The band of the symmetric C-H stretch of CH2 bonded to C and Si (one mode per cell) at the reacting site after the step O-H* + Si(nPr)(OMe)3 → O-Si(nPr)(OMe)2* + MeOH on alpha-cristobalite SiO2 (101) surface carrying 4.9 × 10¹⁴ single silanols/cm² (in-plane cell area of 1.6 nm²) was studied in GGA-PBEsol (remark: not checked against measurements; the product may have lower forms), where its IIR per cell (E ⊥ surface) equals 0.3 km/mol.

The band of the in-plane vibration of H bonded to three Ru (the lower in wavenumber of 2 such; one mode per cell) at the reacting site before the step Me* + H* → CH4 (earlier: CH4 dissociates at a bond to H) on bare Ru(0001) (1.0 nm² cell) was studied in GGA-PBEsol (remark: not checked against measurements), where its IIR per cell (E ⊥ surface) equals 0.2 km/mol.

Within rev-vdW-DF2, the band of the bend of SiH bonded to three Si (2 modes per cell) at the reacting site after the step SiH3Cl(g) → SiH2Cl* + H* (at the two atoms of one dimer (bare Si and bare Si)) on clean Si(001)-2×1 (2.4 nm² cell) (remark: not checked against measurements; the product may have lower forms) is found to have an IIR per cell (E ⊥ surface) of 0.3 km/mol.

Within rev-vdW-DF2, the band of the skeletal bend at Mo bonded to Cl and three O (mixed with the skeletal bend at Ge bonded to three Ge and O; the lower in wavenumber of 2 such; one mode per cell) at the reacting site after the step O-H* + MoO2Cl2 → O-MoO2Cl* + HCl on OH/H-terminated Ge(100)-(2×1) (one of each per dimer, all OH on the same side of the dimer row) (in-plane cell area of 1.3 nm²) (remark: not checked against measurements; the product may have lower forms) is found to have an IIR per cell (E ⊥ surface) of 0.0 km/mol.

The band of the antisymmetric deformation of CH3 bonded to Si (6 modes per cell) at the reacting site after the step O-H* + SiMe3(NMe2) → O-SiMe3* + HNMe2 on (001) facet of monoclinic HfO2 hydroxylated to 7.6 bridging OH sites per nm² (in-plane cell area of 1.1 nm²) was studied in r2SCAN+rVV10 (remark: not checked against measurements; the product may have lower forms), where its IIR per cell (E ⊥ surface) equals 7.7 km/mol.

Within GGA-PBEsol, the band of the rock of CH3 bonded to N (mixed with the antisymmetric N-C stretch of CH3 bonded to N; the 2nd highest in wavenumber of 3 such; 10 modes per cell) at the reacting site after the step N-H* + Hf(NMe2)4 → N-Hf(NMe2)3* + HNMe2 on AlN(10-10) with 1 ML NH2 atop surface Al and 1 ML H atop surface N (one per site) (in-plane cell area of 0.9 nm²) (remark: not checked against measurements; the product may have lower forms) is found to have an IIR per cell (E ⊥ surface) of 7.5 km/mol.

The band of the bend of OH bonded to two Zr (the highest in wavenumber of 4 such; one mode per cell) at the reacting site after the step O-H* + MoO2Cl2 → O-MoO2Cl* + HCl on (-111) facet of monoclinic ZrO2 hydroxylated to 4.5 bridging OH sites per nm² (in-plane cell area of 1.3 nm²) was studied in r2SCAN+rVV10 (remark: not checked against measurements; the product may have lower forms), where its IIR per cell (E ⊥ surface) equals 0.0 km/mol.

The band of the symmetric C-H stretch of CH3 bonded to Si (2 modes per cell) at the reacting site after the step N-H* + SiMe3Cl → N-SiMe2Cl* + CH4 on β-Si3N4(0001) with 6.0 NH2 and 6.0 NH per nm² (1.5 nm² cell) was studied in rev-vdW-DF2 (remark: not checked against measurements; the product may have lower forms), where its IIR per cell (E ⊥ surface) equals 3.4 km/mol.